formula, space group, case, theory, remark, result
cubic Laves phase UAl2, -, uniaxially strained by +2% along [001], CHGNet 0.3.0 (machine-learned potential), -, strain energy per atom 0.594 meV atom⁻¹; tension-positive uniaxial stress 0.554 GPa
Mn4Ir3PtSn4, P-43m, noncollinear tetrahedral spin configuration, DFT-PBEsol, -, largest on-site spin moment 3.467 Bohr magnetons; relative total energy (ferromagnetic start = 0) -85.66 meV per Mn atom; DOS within ~0.4 eV of E_F 0.661 states/eV per atom
Co2Pt, Cmcm, magnetic moments in a 90° spiral, DFT-r2SCAN, -, largest on-site spin moment 1.986 Bohr magnetons; energy referenced to the solution from a parallel initial spin alignment 230.6 meV per Co atom
delafossite AgAlO2, R-3m, "uniaxial [11-20] strain of +1.5%, laterally clamped", DFT-r2SCAN, -, median photon energy of the optical transitions 5.360 eV; strain energy per atom 2.221 meV atom⁻¹; tension-positive uniaxial stress 4.556 GPa
Re2Co2Pd2GaAl, P-4m2, -, r2SCAN+rVV10, -, V/N 13.5 A^3/atom
Sn2NbSe3Te3, P3m1, -, PBEsol+DMFT, -, largest screened d-shell local moment in the paramagnetic phase 0.342 Bohr magnetons; largest instantaneous d-electron local moment 1.778 Bohr magnetons; ratio of the quasiparticle effective mass to the band mass 1.171
Sc2Rh4Ag2B, I4/mmm, -, MACE-MPA-0 (machine-learned potential), -, elastic tensor component C44 36.69 GPa; Poisson's ratio (Voigt–Reuss–Hill average) 0.359; polycrystalline P-wave velocity 4.844 km/s; shear sound speed (polycrystalline) 2.271 km/s; θ_D^el 306.8 K
FeCo4Pt, F-43m, using the NbCo4Pt cell parameters, DFT-PBEsol, -, elastic tensor component C44 79.03 GPa; largest on-site spin moment 2.922 Bohr magnetons; Poisson's ratio (Voigt–Reuss–Hill average) 0.331; polycrystalline P-wave velocity 5.070 km/s; shear sound speed (polycrystalline) 2.548 km/s; θ_D^el 371.0 K
MnAu2Ga, Pmmm, -, TM, doubtful: it includes the strain energy of another functional's geometry, ΔH_f -0.12 eV atom⁻¹
CrCu5, Cmmm, -, MACE-MPA-0 (machine-learned potential), without LO-TO splitting, maximum zone-center phonon frequency (no LO-TO splitting) 238 1/cm
InAl4N2P3, R3m, +1% isotropic strain within the (0001) plane, SevenNet-0+D3(BJ) (machine-learned potential), -, strain energy per atom 1.765 meV atom⁻¹; mean in-plane stress σ_∥ (positive = tensile) 1.655 GPa
C16H4I4N4, P-1, -, MVS, -, hole effective mass m_h* harmonically averaged over directions 1.202 m₀
Pd2Ir3Ni2, R3m, -, DFT-r2SCAN, -, theoretical density 16.01 g/cm3; mean nearest-neighbour (NN) spacing 2.559 Å; lattice parameter a 2.697 Å; cell length c 44.81 Å; mean distance d_avg of the 12 nearest atoms from the Ir site 2.673 Å
CeGa, Cmcm, "+2% (001) biaxial strain, out-of-plane dimension fixed", DFT-PBEsol, -, avg. Fermi velocity v_F 0.609 10⁵ m/s; degree of spin polarisation around E_F 76.47 %; largest on-site spin moment 0.629 Bohr magnetons; strain energy per atom 8.320 meV atom⁻¹; mean in-plane stress σ_∥ (positive = tensile) 2.584 GPa
ZrCo3, Pm-3m, -, DFT-r2SCAN, -, net magnetic moment μ 0.68 μ_B/atom
C12H14N2O2Se4, P21/c, -, DFT (LDA), doubtful: it includes the strain energy of another functional's geometry, ΔH_f -0.16 eV atom⁻¹